Within PET-OMat-S (machine-learned potential), AuLaSrSTe2 [No. 63] (-0.8% biaxial strain in the (001) plane) is found to have an energy relative to the unstrained cell of 0.995 meV/atom and a mean in-plane stress, positive in tension of -0.684 GPa.
Within PET-OMat-S (machine-learned potential), IrTiGe [No. 187] (-0.75% uniaxial strain along [0001]) is found to have an energy relative to the unstrained cell of 0.679 meV/atom and a uniaxial stress, positive in tension of -1.982 GPa.
TiSi3C4 [No. 156] (+2.4% uniaxial strain along [0001]) was studied in GFN1-xTB (tight binding), where its energy relative to the unstrained cell equals 5.937 meV/atom and its uniaxial stress, positive in tension equals 7.003 GPa.
Within BLYP, CaMgO2 [Pmmn] (+1.6% biaxial strain in the (001) plane) is found to have an energy relative to the unstrained cell of 4.688 meV/atom and a mean in-plane stress, positive in tension of 4.014 GPa.
Within PET-MAD-S 1.6 (machine-learned potential), Cu2SrBaS2F2 [No. 99] (+1.2% shear strain between [110] and [001]) is found to have an energy relative to the unstrained cell of 0.256 meV/atom and a shear stress of 0.428 GPa.
Within DFT-PBEsol, YSeO3F [No. 11] (-0.75% uniaxial strain along [100]) is found to have an energy relative to the unstrained cell of 0.464 meV/atom and a uniaxial stress, positive in tension of -1.188 GPa.
L12 Pt3Cr [No. 221] (+2.25% biaxial strain in the (110) plane) was studied in PET-OMat-S (machine-learned potential), where its energy relative to the unstrained cell equals 16.66 meV/atom and its mean in-plane stress, positive in tension equals 7.747 GPa.
BiZn4CsAs2 [No. 123] (+2% uniaxial strain along [001]) was studied in hybrid DFT (HSE06), where its energy relative to the unstrained cell equals 1.227 meV/atom and its uniaxial stress, positive in tension equals 0.781 GPa.
Ni2Ti [No. 63] (+2% uniaxial strain along [010], other dimensions held) was studied in SevenNet-0 (machine-learned potential), where its energy relative to the unstrained cell equals 3.939 meV/atom and its uniaxial stress, positive in tension equals 4.971 GPa.
Within DFT (r2SCAN), AgAlO2 [P63/mmc] (-1% biaxial strain in the (0001) plane) is found to have an energy relative to the unstrained cell of 3.010 meV/atom and a mean in-plane stress, positive in tension of -4.138 GPa.
Within GFN1-xTB (tight binding), wurtzite indium arsenide (-4.5% biaxial strain in the (0001) plane, other dimensions held) is found to have an energy relative to the unstrained cell of 46.09 meV/atom and a mean in-plane stress, positive in tension of -6.420 GPa.
Pt2SnHfSe8 [No. 10] (+2.4% uniaxial strain along [100]) was studied in rVV10, where its energy relative to the unstrained cell equals 3.402 meV/atom and its uniaxial stress, positive in tension equals 1.852 GPa.
Within DFT-PBEsol, Ga2NAs [No. 156] (+1% biaxial strain in the (11-20) plane) is found to have an energy relative to the unstrained cell of 1.540 meV/atom and a mean in-plane stress, positive in tension of 1.644 GPa.
Within DFT (LDA), Cs2SeI4 [No. 139] (-1.5% biaxial strain in the (001) plane) is found to have an energy relative to the unstrained cell of 1.516 meV/atom and a mean in-plane stress, positive in tension of -0.337 GPa.
Within DFT (r2SCAN), strontium hafnate [No. 63] (+3% biaxial strain in the (010) plane) is found to have an energy relative to the unstrained cell of 22.88 meV/atom and a mean in-plane stress, positive in tension of 8.872 GPa.
Within PET-OMAD-S (machine-learned potential), φ-In2Ag [No. 140] (-1.5% biaxial strain in the (110) plane) is found to have an energy relative to the unstrained cell of 2.514 meV/atom and a mean in-plane stress, positive in tension of -1.300 GPa.
Within TM, Mg3MoP4 [Pmn21] (-0.5% uniaxial strain along [100]) is found to have an energy relative to the unstrained cell of 0.066 meV/atom and a uniaxial stress, positive in tension of -0.168 GPa.
Within DFT-PBEsol, ZnAl4As4S [R3m] (+1.6% biaxial strain in the (0001) plane) is found to have an energy relative to the unstrained cell of 5.319 meV/atom and a mean in-plane stress, positive in tension of 2.349 GPa.
Within MACE-MPA-0 (machine-learned potential), SnCu2Au2Sb [No. 107] (+2% biaxial strain in the (001) plane) is found to have an energy relative to the unstrained cell of 3.407 meV/atom and a mean in-plane stress, positive in tension of 1.395 GPa.
Within PET-OMat-S (machine-learned potential), InAu3Sc4 [No. 166] (+2% biaxial strain in the (10-10) plane) is found to have an energy relative to the unstrained cell of 6.651 meV/atom and a mean in-plane stress, positive in tension of 2.554 GPa.
Within DFT-PBEsol, delafossite copper aluminum oxide [No. 166] (+2% uniaxial strain along [0001]) is found to have an energy relative to the unstrained cell of 6.242 meV/atom and a uniaxial stress, positive in tension of 10.23 GPa.
GaV [No. 63] (-1.5% biaxial strain in the (001) plane) was studied in CHGNet 0.3.0 (machine-learned potential), where its energy relative to the unstrained cell equals 3.067 meV/atom and its mean in-plane stress, positive in tension equals -2.618 GPa.
W3Se2Te4 [P-6m2] (-0.8% uniaxial strain along [0001]) was studied in r2SCAN+rVV10, where its energy relative to the unstrained cell equals 0.209 meV/atom and its uniaxial stress, positive in tension equals -0.347 GPa.
Within MEAM (force field), aluminum nitride (+2% uniaxial strain along [0001], other dimensions held) is found to have an energy relative to the unstrained cell of 4.574 meV/atom and a uniaxial stress, positive in tension of 6.969 GPa.